Calculations on K impurity in Ni2Si (space group Pnma) (Δμi ≤ 0 and vacancy E_f ≥ 0 as the only bounds on the rich limits, no limits from other compounds) with PBEsol on r2SCAN geometries (remark: the same calculation in r2SCAN missed its lab check; this route is in doubt) yield a Q (V_Ni mechanism, equilibrium, Ni-rich, from the most stable site) of 4.29 eV and an equilibrium activation energy for diffusion by the Ni vacancy mechanism, relative to its most stable site (Si-rich limit) of 1.40 eV.